Simulation summary

Formula, Case, Functional, Shortest nonbonded distance from adsorbate C to surface H [Å]
"pyridine adsorbed on Ge(111), with one H on each top Ge atom", "coverage 0.80 per nm², intact", r2SCAN+rVV10, 2.78